According to PBE, matlockite-type SrFBr (space group P4/nmm) (-1% uniaxial strain along [110]) has a ⟨ε⊥⟩ of 0.483 %.
According to PBEsol, Zr5Al2C3 (space group R-3m) (-2.4% uniaxial strain along [0001]) has a ⟨ε⊥⟩ of 0.498 %.
At the r²SCAN level, MgGeN2 (space group P3m1) (+1.5% uniaxial strain along [0001]) shows a ⟨ε⊥⟩ of -0.257 %.
At the PBE level, VTi₃O₈ (space group P-4m2, No. 115) (uniaxial [001] strain of -0.8%) shows a ⟨ε⊥⟩ of 0.224 %.
According to PBE, CaMgCuS3 (space group P-6) (+1% uniaxial strain along [0001]) has a ⟨ε⊥⟩ of -0.154 %.
At the PBEsol level, WTaZrC₃ (space group P-3m1, No. 164) (uniaxial [1-100] strain of -1.6%) shows a ⟨ε⊥⟩ of 0.423 %.
At the PBEsol level, 4H-SiC (space group P63mc) (-1.6% uniaxial strain along [0001]) shows a ⟨ε⊥⟩ of 0.162 %.
At the PBE+D3(BJ) level, Ga₂SeS (space group P3m1, No. 156) (uniaxial [1-100] strain of +2%) shows a ⟨ε⊥⟩ of -0.484 %.
At the PBE level, ZnMgO₂ (space group P3m1, No. 156) (uniaxial [1-100] strain of -1%) shows a ⟨ε⊥⟩ of 0.350 %.
According to PBE, Pb₂Ag₅O₆ (space group P-31m, No. 162) (uniaxial [0001] strain of -1.2%) has a ⟨ε⊥⟩ of 0.481 %.
At the PBE level, Al₂NiRh (space group P4/mmm, No. 123) (uniaxial [001] strain of +2.4%) shows a ⟨ε⊥⟩ of -0.901 %.
According to r²SCAN, PaNa₃F₈ (space group I4/mmm, No. 139) (uniaxial [001] strain of -1.2%) has a ⟨ε⊥⟩ of 0.228 %.